We ran vdW-DF-cx on Cu₃SbSe₄ (space group I-42m, No. 121) and found that its bulk modulus is 66 GPa.